First-principles data

DFT (r2SCAN) gives an N vacancy with added F near the Al2O3/Al0.25Ga0.75N(0001) interface (distance from interface 1 4.0 Å, within Al0.25Ga0.75N, (0001) Ga-face in contact with Al2O3) (remark: one site in one model; a metastable level in HSE06; the same calculation in HSE06 missed its lab check) a transition level above valence band of Al0.25Ga0.75N (+2/+1) of 2.16 eV and a transition level above valence band of Al0.25Ga0.75N (+1/0) of 1.66 eV.